We ran r2SCAN+rVV10 on CdCl2 (cadmium(II) chloride) (R-3m, rhombohedral) and found that its nearest neighbours (Cd–Cl) is 2.64 Å.